DFT results

Calculations on the reaction SiIN(C(CH3)(NCH(CH3)2))(CH(CH3)2)* → iPr-amd* + SiI* on Ni/Si-terminated NiSi(010) (axes b < a < c) (iPr-amd: N,N'-diisopropylacetamidinate) with r2SCAN+rVV10//rev-vdW-DF2 (remark: not checked against measurements) yield a ΔEr (each adsorbed species calculated separately) of -0.85 eV.
With HSE, we obtain for In replacing Hf near the interface of an amorphous HfO2 layer on amorphous In3GaZn2O8 (a-HfO2 side, 2.1 Å from interface 2, site with 7 O nearest neighbors) (remark: one site in one model) a net spin magnetic moment in charge state 0 of 1 Bohr magnetons, a nearest-neighbor distance of the In atom, to O, charge state 0 of 2.117 Å, an atomic charge of In in the intrinsic atomic orbital basis, charge state 0 of 1.18 e and a peak single-atom spin from Hirshfeld population analysis, on O, in the 0 charge state of 0.49 Bohr magnetons.
With PBEsol at r2SCAN's lattice, we obtain for P on Si's site next to interstitial N in 4H-SiC (P63mc) (4H polytype, charge +1, C1 symmetry, local vibrational mode: the 2nd highest of 4, mainly a stretch of C-P) a harmonic wavenumber of 1006 cm-1.
Calculations on diffusion of the pair of substitutional O and a vacancy on N sites along the (11-22) twin boundary in WC-type TaN with RPBE (remark: not checked against measurements) yield a segregation energy referenced to the identical defect in bulk TaN (negative values favor segregation) of -2.27 eV.
Calculations on O atoms randomly occupying interstitial sites in molybdenum silicide (Mo3Si) (Pm-3n) (c = 3.1/100 per lattice site) with GGA-PBEsol (remark: the interstitials may not be on their most stable site) yield a shortest O–O distance of 2.39 Å, a smallest separation between any oxygen atom and its nearest silicon neighbour of 1.67 Å, a smallest separation between any oxygen atom and its nearest molybdenum neighbour of 2.00 Å, a shortest Si–Si distance of 3.70 Å, a smallest separation between any silicon atom and its nearest molybdenum neighbour of 2.44 Å and a shortest Mo–Mo distance of 2.30 Å.
Calculations on an O atom (bonded to 3 Zn; 2.77 Å from the defect) at interstitial H (charge +1; as a hydroxyl; nearest metals Ga at 2.5 Å, Zn at 2.6 Å, Zn at 2.9 Å, Zn at 2.9 Å and Zn at 3.0 Å) in amorphous Ga-Zn-O with Ga:Zn = 1:5 with r²SCAN (remark: not checked against measurements; a learned potential made the glass; without the cell's charged background, about 0.2 eV higher per unit of positive charge; with the core hole its sign may differ) yield an initial-state O 1s core-level binding energy shift relative to the O average in the defect-free film of -0.29 eV and an O 1s binding energy shift without final-state effects, relative to the same atom in the absence of the defect of 0.22 eV.
Calculations on an O atom (bonded to 1 Ga and 2 Zn at 1.79 to 1.94 Å) in amorphous Ga-Zn-O with Ga:Zn = 1:1 (pristine, quenched model 6) with LAK on r2SCAN geometries (remark: such values missed their lab check; a learned potential made the glass) yield a C_Q(¹⁷O) of 4.17 MHz.
Calculations on cleavage fracture along a (111) sheet of He_i defects in Ir (Fm-3m) (3.91 He atoms/nm² (1 per 4 primitive surface cells), charge-neutral supercell, cleaved between atomic layers 2.22 Å apart) with r²SCAN yield an unrelaxed cleavage energy at full separation of 2.896 J/m2.
With r²SCAN, we obtain for an O atom (bonded to 3 Ga; 3.38 Å from the defect) at interstitial H (charge -1; as a hydroxyl; nearest metals Ga at 2.4 Å, Ga at 2.5 Å, In at 2.6 Å, Ga at 2.7 Å and In at 2.9 Å) in amorphous mixed oxide of indium, gallium and zinc in the atomic proportions 2:3:1 (remark: such values missed their lab check; a learned potential made the glass; it may ionize in a larger cell; metals trap two of the electrons, and in HSE06 such forms are almost never as stable as charge +1) a C_Q(¹⁷O) of 5.77 MHz and an asymmetry ηQ of the quadrupole coupling tensor of 0.26.
Calculations on an O atom (neighbours Zn at 1.83 Å (which has 3 O), Zn at 1.87 Å (4 O), Zn at 1.89 Å (4 O)) in amorphous Ga-Zn-O with Ga:Zn = 2:1 (pristine, quenched model 6) with LAK ΔSCF on r2SCAN geometries (remark: not checked against measurements; a learned potential made the glass) yield an O 1s XPS binding energy shift vs. the mean over O atoms in the defect-free film of -1.07 eV.
With LAK on r2SCAN geometries, we obtain for an O atom (bonded to 3 In and 1 Ga; 3.09 Å from the defect) at an O vacancy (charge +2; the missing O was bonded to 1 In, 1 Ga and 1 Zn; nearest metals In at 2.1 Å, Ga at 2.1 Å, Zn at 2.4 Å, In at 3.2 Å and Ga at 3.3 Å) in amorphous mixed oxide of indium, gallium and zinc in the atomic proportions 3:1:1 (remark: such values missed their lab check; a learned potential made the glass; the sign means little, as η is near 1) a C_Q(¹⁷O) of 3.07 MHz.
Calculations on the reaction RuCp2* → Ru(cyclo[CCHCHCHCH])(Cp)* + H* on Al-terminated RuAl(100) precovered with 16.1 H per nm² (periodic surface cell of 1.61 square nanometres) with r2SCAN+rVV10//rev-vdW-DF2 (remark: the same calculation in rev-vdW-DF2 missed its lab check on clean surfaces' barriers; the barrier may be too high, as the path starts above the reactants' lowest state; the barrier may be too low, as DFT didn't follow the whole path; it binds differently on the clean surface) yield a change in transition-state energy from the clean surface, with both energies relative to the gas of -1.38 eV.
With r2SCAN with semicore states, we obtain for an O atom (bonded to 3 In and 1 Zn at 1.94 to 2.21 Å) in amorphous In-Zn oxide (In:Zn = 2:1) (defect-free, quenched sample 6) (remark: such values missed their lab check; a learned potential made the glass) a C_Q(¹⁷O) of -2.15 MHz.
Calculations on amorphous-phase Mo45N30O25 (amorphized by a melt-quench cycle) with GGA-PBEsol (remark: a learned potential made the glass) yield a typical nearest-neighbor distance rNN among O atoms of 2.59 Å, a typical interatomic distance from oxygen to the closest nitrogen of 2.64 Å, a typical interatomic distance from oxygen to the closest molybdenum of 2.00 Å, a typical nearest-neighbor distance rNN among N atoms of 2.75 Å, a typical interatomic distance from nitrogen to the closest molybdenum of 1.98 Å and a typical nearest-neighbor distance rNN among Mo atoms of 2.63 Å.
With rev-vdW-DF2, we obtain for the elementary step SiH3N(CH3)2* → N(CH3)2* + SiH3* on the Si-terminated tetragonal MoSi2(112) slab bearing 1.8 C6H6 species per nm² (periodic surface cell of 1.65 square nanometres) (remark: this method missed its lab check on clean surfaces' barriers; the barrier may be too high, as the path starts above the reactants' lowest state; the surface itself rearranges; any barrier to entering the layer is left out) a transition-state energy relative to the gas-phase reactant of 0.25 eV.
Calculations on an O vacancy near an interface of the HfO2/SiO2/Si(001) stack (a-HfO2, 3.6 Å from interface 3 = 2nd SiO2/HfO2 interface, 3×Hf coordination) with HSE (remark: one site in one model; a metastable level; not converged with the cell's size; a lower structure may be missing; this method missed its lab check) yield an ε(+2/+1) − E_VBM, Si of 0.61 eV, a CTL (+2/+1) depth below the Si CBM of 0.51 eV, a Fermi level above the amorphous HfO2 VBM at which charge states +2 and +1 have equal formation energy of 3.84 eV, a depth of the (+2/+1) defect level below the conduction band edge of amorphous HfO2 of 1.72 eV, a Fermi level above the amorphous SiO2 VBM at which charge states +2 and +1 have equal formation energy of 4.47 eV and a depth of the (+2/+1) defect level below the conduction band edge of amorphous SiO2 of 3.00 eV.